amorphous In-Ga-Zn-O (In:Ga:Zn = 4:1:1), O atom (bonded to 3 In; to 3 In and 1 Ga without the defect; 2.87 Å from the defect) at an O vacancy holding one H (charge -1; as H on metal; the missing O was bonded to 1 In and 2 Ga; nearest metals Zn at 1.7 Å, In at 1.8 Å, In at 2.3 Å, In at 2.4 Å and Ga at 3.5 Å) / r²SCAN (remark: such values missed their lab check; a learned potential made the glass; metals trap two of the electrons, and in HSE06 such forms are almost never as stable as charge +1; the sign means little, as η is near 1) / quadrupole coupling C_Q of ¹⁷O 3.12 MHz / field-gradient asymmetry η 0.91
amorphous In-Ga-Zn-O (In:Ga:Zn = 1:1:4), O atom (bonded to 3 In and 1 Zn; 3.82 Å from the defect) at interstitial H (charge +1; as a hydroxyl; nearest metals Zn at 2.5 Å, Zn at 2.5 Å, In at 2.6 Å, Zn at 2.7 Å and In at 2.7 Å) / r²SCAN (remark: such values missed their lab check; a learned potential made the glass; includes a lasting rearrangement of the glass) / quadrupole coupling C_Q of ¹⁷O 2.52 MHz / field-gradient asymmetry η 0.41
amorphous GaZnO_x (Ga/Zn = 1/5), O atom (of a hydroxyl; neighbours Zn at 1.99 Å (which has 4 O), Zn at 2.09 Å (4 O), Zn at 2.10 Å (4 O); H at 0.968 Å; 0.97 Å from the defect) at interstitial H (charge +1; as a hydroxyl; nearest metals Zn at 2.4 Å, Zn at 2.6 Å, Zn at 2.6 Å, Zn at 3.0 Å and Ga at 3.0 Å) / r²SCAN (remark: such values missed their lab check; a learned potential made the glass) / quadrupole coupling C_Q of ¹⁷O -6.68 MHz / field-gradient asymmetry η 0.13
amorphous In-Zn oxide (In:Zn = 1:3), O atom (bonded to 4 In at 2.18 to 2.25 Å), defect-free, quenched sample 3 / LAK on r2SCAN geometries (remark: such values missed their lab check; a learned potential made the glass) / quadrupole coupling C_Q of ¹⁷O -2.02 MHz
amorphous InZnO_x (In/Zn = 1/1), O atom (bonded to 4 In at 2.17 to 2.32 Å), defect-free, melt-quenched sample 2 / r²SCAN (remark: such values missed their lab check; a learned potential made the glass) / quadrupole coupling C_Q of ¹⁷O -0.75 MHz / field-gradient asymmetry η 0.57
amorphous Ga-Zn oxide (Ga:Zn = 1:1), O atom (bonded to 2 Ga and 1 Zn; 3.81 Å from the defect) at interstitial H (charge -1; as H on metal; nearest metals Zn at 1.6 Å, Zn at 1.9 Å, Ga at 2.2 Å, Ga at 3.0 Å and Ga at 3.1 Å) / r²SCAN (remark: such values missed their lab check; a learned potential made the glass; usually not the lowest form at this charge) / quadrupole coupling C_Q of ¹⁷O 4.75 MHz / field-gradient asymmetry η 0.31
amorphous In-Ga-Zn-O (In:Ga:Zn = 2:1:1), O atom (neighbours Ga at 1.85 Å (which has 4 O), In at 2.14 Å (5 O), In at 2.16 Å (4 O), In at 2.62 Å (6 O); 2.67 Å from the defect) at interstitial H (charge -1; as H on metal; nearest metals In at 1.9 Å, In at 1.9 Å, In at 2.9 Å, Zn at 3.3 Å and Ga at 3.4 Å) / HSE06 on r2SCAN geometries (remark: such values missed their lab check; a learned potential made the glass; usually not the lowest form at this charge) / quadrupole coupling C_Q of ¹⁷O 4.13 MHz / field-gradient asymmetry η 0.50
amorphous InGaO_x (In/Ga = 1/5), O atom (bonded to 3 Ga; 2.80 Å from the defect) at an O vacancy (charge +2; the missing O was bonded to 3 Ga; nearest metals Ga at 2.0 Å, Ga at 2.2 Å, Ga at 2.3 Å, Ga at 3.2 Å and Ga at 3.9 Å) / r²SCAN (remark: such values missed their lab check; a learned potential made the glass) / quadrupole coupling C_Q of ¹⁷O 5.40 MHz / field-gradient asymmetry η 0.20
amorphous InGaZnO4, O atom (bonded to 2 In and 2 Ga; 3.56 Å from the defect) at an O vacancy (charge +2; the missing O was bonded to 1 In, 1 Ga and 1 Zn; nearest metals In at 2.1 Å, Zn at 2.2 Å, Ga at 2.4 Å, Zn at 2.9 Å and Zn at 3.0 Å) / HSE06 on r2SCAN geometries (remark: such values missed their lab check; a learned potential made the glass) / quadrupole coupling C_Q of ¹⁷O -3.49 MHz
amorphous In-Ga-Zn-O (In:Ga:Zn = 2:2:1), O atom (bonded to 2 In and 1 Zn; 2.92 Å from the defect) at interstitial H (charge -1; as a hydroxyl; nearest metals Zn at 2.6 Å, In at 2.7 Å, In at 2.8 Å, In at 3.0 Å and Ga at 3.2 Å) / HSE06 on r2SCAN geometries (remark: such values missed their lab check; a learned potential made the glass; metals trap two of the electrons, and in HSE06 such forms are almost never as stable as charge +1; includes a lasting rearrangement of the glass) / quadrupole coupling C_Q of ¹⁷O 5.48 MHz
amorphous InZnO_x (In/Zn = 2/1), O atom (bonded to 3 In and 1 Zn; 3.58 Å from the defect) at an O vacancy (charge +2; the missing O was bonded to 3 In; nearest metals In at 2.1 Å, In at 2.6 Å, In at 3.4 Å, In at 3.5 Å and In at 3.5 Å) / HSE06 on r2SCAN geometries (remark: such values missed their lab check; a learned potential made the glass) / quadrupole coupling C_Q of ¹⁷O 5.15 MHz
amorphous InZnO_x (In/Zn = 1/5), O atom (bonded to 4 Zn; 3.51 Å from the defect) at an O vacancy (charge 0; the missing O was bonded to 4 Zn; nearest metals Zn at 1.7 Å, Zn at 1.9 Å, Zn at 2.1 Å, Zn at 2.8 Å and Zn at 2.9 Å) / HSE06 on r2SCAN geometries (remark: such values missed their lab check; a learned potential made the glass; it may ionize in a larger cell; the sign means little, as η is near 1) / quadrupole coupling C_Q of ¹⁷O -2.37 MHz
amorphous In-Ga-Zn oxide (In:Ga:Zn = 1:4:1), O atom (bonded to 2 In, 1 Ga and 1 Zn; 3.30 Å from the defect) at an O vacancy holding one H (charge +1; as H on metal; the missing O was bonded to 3 Ga; nearest metals Ga at 1.8 Å, Ga at 2.0 Å, Ga at 2.2 Å, Ga at 3.1 Å and Zn at 3.1 Å) / HSE06 on r2SCAN geometries (remark: such values missed their lab check; a learned potential made the glass) / quadrupole coupling C_Q of ¹⁷O -3.74 MHz
amorphous In-Ga-Zn-O (In:Ga:Zn = 2:3:1), O atom (bonded to 4 In at 2.13 to 2.28 Å), defect-free, melt-quenched sample 2 / LAK on r2SCAN geometries (remark: such values missed their lab check; a learned potential made the glass) / quadrupole coupling C_Q of ¹⁷O 3.78 MHz
amorphous InGaO_x (In/Ga = 1/1), O atom (bonded to 2 In and 1 Ga; 2.47 Å from the defect) at interstitial H (charge -1; as H on metal; nearest metals Ga at 1.8 Å, In at 2.0 Å, In at 2.7 Å, In at 3.1 Å and In at 3.4 Å) / r²SCAN (remark: such values missed their lab check; a learned potential made the glass; usually not the lowest form at this charge; includes a lasting rearrangement of the glass) / quadrupole coupling C_Q of ¹⁷O 4.77 MHz / field-gradient asymmetry η 0.22
amorphous In-Ga-Zn-O (In:Ga:Zn = 1:1:2), O atom (bonded to 2 In and 2 Zn; 2.85 Å from the defect) at interstitial H (charge -1; as a hydroxyl; nearest metals Zn at 2.5 Å, Zn at 2.6 Å, Ga at 2.9 Å, In at 3.4 Å and Ga at 3.5 Å) / HSE06 on r2SCAN geometries (remark: such values missed their lab check; a learned potential made the glass; metals trap two of the electrons, and in HSE06 such forms are almost never as stable as charge +1) / quadrupole coupling C_Q of ¹⁷O 1.73 MHz